DFT results

Task: estimate the transition-state theory on RPBE//r²SCAN+rVV10 result for the etch step (*O)2Si(OH)2 + HF(g) → (*O)SiF(OH)2 + *OH (HF breaking the Si-O back bond, with a neighbouring group of the surface as the proton's relay) on hydroxylated (0001) surface of α-quartz SiO₂ with 9.7 geminal silanol groups nm⁻² (1.44 nm² cell) (remark: r2SCAN+rVV10 missed its lab check on barriers; a higher saddle may lie on the way).
Answer: log10 of the reaction rate per free site (s⁻¹) from the gas at 1 Torr and 25 °C -27.0, log10 of the reaction rate per free site (s⁻¹) from the gas at 1 Torr and 250 °C -14.6, log10 of the reaction rate per free site (s⁻¹) from the gas at 1 Torr and 600 °C -7.9, common logarithm of the elementary-step rate constant in s⁻¹ at 25 °C, referenced to the adsorbed state -21.1 and common logarithm of the elementary-step rate constant in s⁻¹ at 250 °C, referenced to the adsorbed state -6.9

Task: estimate the transition-state theory on RPBE//r²SCAN+rVV10 result for the etch step (*Si)2(*SiH)SiCl + HCl(g) → (*Si)(*SiH)SiCl2 + *SiH (HCl breaking the Si-Si back bond) on dimer-reconstructed Si(100)-(2×1) surface with each dimer atom capped by one H (1.18 nm² cell) (remark: r2SCAN+rVV10 missed its lab check on barriers; other bonds change too).
Answer: log10 of the reaction rate per free site (s⁻¹) from the gas at 1 Torr and 25 °C -27.2, log10 of the reaction rate per free site (s⁻¹) from the gas at 1 Torr and 250 °C -14.3 and log10 of the reaction rate per free site (s⁻¹) from the gas at 1 Torr and 600 °C -7.3

Q: What does transition-state theory on r²SCAN+rVV10 give for the reaction SiH2Cl2(g) → SiH2Cl* + Cl* (dissociative adsorption) at two neighbouring rebonded atoms at a step's foot (bare Ge and bare Ge) on otherwise H-covered Si(001)-(2×1) with SB steps (rebonded) (4.73 nm² cell) (remark: this method missed its lab check on barriers)?
A: The log10 of the reaction rate per free site in s⁻¹ from the gas at 1 Torr and 400 °C is 2.8, the log10 of the reaction rate per free site in s⁻¹ from the gas at 1 Torr and 600 °C is 2.5, the log10 of the reaction rate per free site in s⁻¹ from the gas at 1 Torr and 800 °C is 2.4, the log10 of the reaction rate per free site in s⁻¹ from the gas at 1 Torr and 1000 °C is 2.3, the log k (base 10, s⁻¹) referenced to the adsorbed state, T = 400 °C is 10.8 and the log k (base 10, s⁻¹) referenced to the adsorbed state, T = 600 °C is 11.0.